Calculated properties

At the PBE level, Ir2Ni2SiGe3 (Pm, No. 6) shows a volume of 14.6 Å^3/atom.
At the HSE03 level, yttrium hafnium titanium oxide (Y2HfTiO7) (Cm, No. 8) shows a calculated band gap of 5.69 eV.
According to PBEsol, a two-dimensional structure of ordered In0.5Ga0.5Se (biaxial in-plane strain ε = +2.25%) has a ΔE vs. the undeformed cell of 7.175 meV/atom and an average in-plane stress σ_2D (+ tensile, − compressive) of 1.637 N/m.
At the PBEsol level, AgTaO3 (Pm-3m) (-3% biaxial strain in the (001) plane, other dimensions held) (remark: doubtful) shows a direction-averaged hole mass m_h (harmonic mean) of 0.823 m₀.